First-principles data

Crystal	Case	Theory	Remark	Solution energy (taking up rock-salt ScN and giving off wurtzite AlN) [eV per Sc]
free-standing wurtzite (P6_3mc) AlN(0001) slab with 7 cation layers	p(2×2), +P face capped with 3 OH⁻ and −P face with 3 H⁺, 1 Sc on Al sites per 33 Å², dopants in the top cation layer of the −P face	r2SCAN on r2SCAN+rVV10 geometries	not checked against measurements	1.559